Computed values

compound  case  functional  remark  minimum Mo(ads)-Mo(surf) bond distance [Å]
self-adatom on Mo(110) precovered with 8.9 C atoms nm⁻²  1.12 nm² cell  rev-vdW-DF2  the surface itself rearranges; the layer rearranges into a lower form than its reference; may include a further rebuilding of the surface  2.47